Simulation summary

- NiAl in Pm-3m, free-standing 0.47 nm diameter [110] nanowire, 6 atoms per repeat, as Al3Ni3: PBEsol on rescaled r2SCAN geometries (remark: functionals differ widely on its moments; its moments gain little, and may vanish with more k-points) largest local magnetic moment on any atom 0.00 Bohr magnetons
- SiHMe3 adsorbed on fluorinated β-Ga2O3(010), with 2.9 terminal F and 8.7 bridging F per nm², coverage 0.73 per nm², intact: RPBE-D3//r2SCAN+rVV10 (remark: not checked against measurements; the surface is metastable, as it has a lower form; at best metastable, as a reacted form is lower in r2SCAN+rVV10) energy of adsorption, negative when adsorption is favorable -0.95 eV
- an isolated pair of neutral La and Bi atoms, lowest electronic state found, classical scattering by the repulsive part of the potential, by centre-of-mass energy: scalar-relativistic r2SCAN (remark: not checked against measurements) transport cross section at 100 eV 6.68 Å², transport cross section at 300 eV 4.21 Å², transport cross section at 1000 eV 2.39 Å², transport cross section at 3000 eV 1.33 Å²
- Br-terminated Si(100)-(2×1) (one Br per dimer atom), one impact of a neutral 25 eV Ar atom, incident along the normal, on a line that passes 0.93 Å from Br 2.1 Å above the top and 0.70 Å from Si at the top, slab at 0 K, depths below the host's highest atom, negative above it: r2SCAN molecular dynamics (remark: one trajectory, not a mean) projectile depth at 38.5 fs -2.90 Å, projectile depth at 47.4 fs -2.76 Å, projectile depth at 69.7 fs -2.56 Å, projectile depth at 97.2 fs -3.02 Å, projectile depth at 117.9 fs -3.52 Å, projectile depth at 159.9 fs -4.58 Å
- aluminum antimonide (AlSb) in F-43m, No. 216, aluminum monovacancy (V_Al), charge -3, no free-carrier scattering: r2SCAN + T-matrix and Boltzmann transport (remark: this method missed its lab check on dopants that give free carriers; the defect's scattering is probably a little low; the change in the bonds probably reaches beyond the atoms calculated; a lower structure may have been missed; this charge state may not be the stable one) lattice thermal conductivity κ_L (300 K, 1e17 defects/cm³) 62.4 W m-1 K-1, lattice thermal conductivity (LTC) with 1 × 10^18 defects/cm^3 at T = 300 K 58.9 W m-1 K-1, lattice heat conductivity for 1 × 10¹⁹ defects per cubic centimeter at 300 K 42.9 W m-1 K-1, 300 K lattice thermal conductivity at a defect density of 1E20 cm-3 18.5 W m-1 K-1, phononic thermal conductivity at 300 K with 1 × 10²¹ defects per cubic centimetre 6.25 W m-1 K-1
- O solute at the Σ5 (210)[001] STGB in bcc Mo, 1.13 solute atoms per nm²: DFT-PBEsol (remark: the same calculation in r2SCAN missed its lab check) ΔE_seg of the lowest-energy segregation site vs. the most stable bulk Mo site (negative = favourable) -2.55 eV
- cubic perovskite strontium titanium oxide, ruthenium at an interstitial site (Ru_i): r2SCAN with HSE06 band edges (remark: a lower state may be missing) 0–0 transition energy for hole capture starting from charge state +1 2.01 eV, Franck–Condon relaxation energy on hole trapping by the +1 charge state 0.83 eV, mean energy of the phonons coupled to hole capture by a centre of charge +1 67 meV, lower limit of the Huang-Rhys parameter for hole capture at q = +1 12.5, classical barrier height E_b for nonradiative h⁺ capture at q = +1 0.41 eV, full width at half maximum of the emission band at 300 K for hole capture at charge +1 0.60 eV
- amorphous phase of In-Ga-Zn-O with 1:2:1 cation stoichiometry, O atom (bonded to 3 Ga; 1.70 Å from the defect) at interstitial H (charge -1; as a hydroxyl; nearest metals Ga at 2.5 Å, Ga at 2.6 Å, Ga at 2.6 Å, Ga at 2.6 Å and In at 2.6 Å): DFT (r2SCAN) (remark: such values missed their lab check; a learned potential made the glass; metals trap two of the electrons, and in HSE06 such forms are almost never as stable as charge +1) C_Q(¹⁷O) -4.07 MHz, asymmetry parameter η of the electric field gradient tensor 0.85
- Ru(0001)-(2×2) with 0.25 ML of O in hcp sites, C atom (bonded to 3 H and C) of intact adsorbed EtSH, coverage 0.99 per nm²: PBEsol ΔSCF on r2SCAN+rVV10 geometries (remark: not checked against measurements) core-level C 1s binding-energy shift (relative to C bonded to 3 H and C in gaseous EtSH, after adding the adsorbate-free surface's work function) -0.95 eV
- an SnS-type monolayer of SnSe, at +2% biaxial strain, relaxed from a polar start: PBEsol with spin-orbit coupling (remark: not checked against measurements) theoretical energy band gap 0.80 eV
- clean In0.5Ga0.5As(110), etch step *InCl2 + Cl2(g) → *InCl2-Cl + Cl (on 1 As and 1 In) (Cl2 splitting its Cl-Cl bond; once the site has reacted with 2 Cl2), 1.46 nm² cell: transition-state theory on r2SCAN+rVV10 (remark: not checked against measurements; a barrierless path may exist; a lower path may exist; a surface atom is also pulled from its site; the alloy is an ordered stand-in; the saddle may be that of another motion) log10 of the rate per vacant site in s⁻¹ for barrier crossing from the gas phase, 1 Torr and 600 °C 4.6, log10 of the rate constant (s⁻¹) from an intermediate at 25 °C 7.1, log10 of the rate constant (s⁻¹) from an intermediate at 250 °C 9.2, log10 of the rate constant (s⁻¹) from an intermediate at 600 °C 10.4
- 4H-silicon carbide, potassium at an interstitial site (K_i): hybrid DFT (HSE06) K–C nearest-neighbour bond length for charge +1 2.18 Å
- fluorine interstitial defect in a-In-Zn-O, In/Zn = 1/3, at a site where it rests at charge -1 as a fluoride ion, with F bonded to Zn at 2.09 Å, Zn at 2.10 Å, Zn at 2.21 Å, Fermi level at the conduction band minimum, against ½F2: hybrid DFT (HSE06) (remark: a learned potential made the glass; not checked against measurements; one site in one model) E_f (q = -1) -2.76 eV
- second intermediate in the aqueous cleavage of the Si-O bond of Si(CH3)(OH)2-OH (a cluster model of a low-k organosilicate) by HF2⁻, 3 further explicit waters, etchant at 1 mol/L, associative path; at this point: adduct: B3LYP-D4/C-PCM distance between the central Si and the leaving O 1.688 Å, new Si–F bond length 1.732 Å, bond angle between the newly attached and departing groups 92 deg
- interstitial O in a stack of amorphous HfO2 and amorphous SiO2 between TiN(001) electrodes with 1.7 more O per nm², 2.0 Å from the electrode's outer plane at interface 1 (with the amorphous HfO2), 8.6×10¹³ per cm²: DFT-PBEsol (remark: one site in one model; the defect moves or rebonds away from this site; includes a wider rearrangement of the stack; not checked against measurements) ΔE_f at the gate-electrode Fermi level, O2 molecules as reference -4.09 eV
- amorphous In-Ga mixed oxide with a molar In-to-Ga ratio of 2:1, O atom (bonded to 4 In; 3.18 Å from the defect) at an O vacancy (charge 0; the missing O was bonded to 4 In; nearest metals In at 1.9 Å, In at 2.1 Å, In at 2.2 Å, In at 2.6 Å and In at 3.6 Å): HSE06 on r2SCAN geometries (remark: such values missed their lab check; a learned potential made the glass; it may ionize in a larger cell) C_Q(¹⁷O) 2.27 MHz
- metal-insulator-metal stack (monoclinic HfO2(001), TaN(001) electrodes), O atom (bonded to 2 Hf at 2.05 to 2.12 Å and 2 Ta at 2.27 to 2.49 Å; 1.8 Å into the monoclinic HfO2(001) from the electrode's outer plane) in a stack: PBEsol ΔSCF on r2SCAN geometries (remark: atoms' shifts narrowly missed their lab check; one small model of the interface; the stack has a lower, rebuilt form; the shift's zero is unsure by a few tenths of an eV) ΔBE(O 1s) vs. the mean in monoclinic HfO2(001) at 3–5.5 Å from the metal -0.16 eV, O 1s binding energy shift due to initial-state effects, relative to the line averaged over the region of monoclinic HfO2(001) lying 3 to 5.5 Å from the metal 0.20 eV, final-state contribution to the O 1s core-level shift relative to the mean line 3 to 5.5 Å from the metal in monoclinic HfO2(001) -0.36 eV
- HF adsorbed on GaN(0001), with three Cl for every four top Ga atoms, coverage 0.95 per nm², intact: r2SCAN+rVV10 (remark: distant slab atoms move, so it may depend on the cell's size; the slab has an unscreened polarization field) Q_Bader(adsorbate), net -0.08 e, vacuum level shift ΔE_vac due to adsorption 0.14 eV
- free-standing (001) slab of polar orthorhombic (Pca21) Hf0.5Zr0.5O2 with 8 cation layers, polar axis c, Hf and Zr in alternate planes, in-plane lattice relaxed, with areas as cut, bare, faces named by its polarization as cut: one-shot HSE06 on r2SCAN+rVV10 orbitals and geometries (remark: not checked against measurements) E(parent bulk) − E(monoclinic P21/c bulk) 66.7 meV per cation
- dissociative ionization of gas-phase PO2Cl by electron impact to give PO2⁺ + Cl + 2e⁻: r2SCAN-D4//ωB97X-D3(BJ) (remark: not checked against measurements) thermodynamic threshold (T = 0 K) 14.31 eV
- splitting of surface-bound SiH2N(C(CH3)(NCH(CH3)2))(CH(CH3)2) into surface-bound SiH2 and N,N'-diisopropylacetamidinate fragments on the Si-terminated (111) face of NiSi2, iPr-amd: N,N'-diisopropylacetamidinate: optB88-vdW//rev-vdW-DF2 (remark: the same calculation in rev-vdW-DF2 missed its lab check) energy barrier for the surface reaction from the adsorbed initial state 0.75 eV
- Σ3(22-1)/(001)[1-10] asymmetric tilt GB in bcc Ta: PBEsol + Landauer transport (remark: the same calculation in r2SCAN missed its lab check) area-normalized resistance 0.532 fΩ m², mean electron reflectance with the (22-1) grain as the incident side 47.8 %, mean electron reflectance with the (001) grain as the incident side 49.6 %, Landauer conductance divided by cross-sectional area 0.9157 ×10¹⁵ S/m²
- amorphous Si3N4 with 4.3 NH2 and 4.3 NH per nm², carrying the product of N-H* + Ru(C6H6)(chd) → N-Ru(C6H6)(chd·H)*, reaction Ru(C6H6)(chd·H)* + H2 → RuH(C6H6)* + chd·H2, 1.16 nm² cell: rev-vdW-DF2//r2SCAN+rVV10 (remark: not checked against measurements; its edge-sharing tetrahedra may be unusually reactive; one patch of a glass that a learned potential made; other bonds change too; the precursor's own reaction is doubtful; the slab has a lower form) reaction energy to the adsorbed products, relative to the separated reactants -0.35 eV, reaction energy to the fully separated products, referenced to the separated reactants 1.83 eV, byproduct desorption energy, E_des 2.18 eV
- (110) MgO/CaO superlattice in the rock-salt structure, 3 and 1 cation planes in turn, stress-free, space group Pmmm, pseudocubic axes a ≤ b, single domain at 0 K and fixed strain: DFT (LDA) (remark: not checked against measurements; r2SCAN+rVV10 misses the rise in permittivity seen in real (Be,Mg)O films) ε_r (E ⊥ layers, between ±1 MV/cm) 12.3, induced polarization P_ind (1 MV/cm, E ⊥ layers) 1.00 μC/cm2, W_st (1 MV/cm, E ⊥ layers) 0.50 J/cm³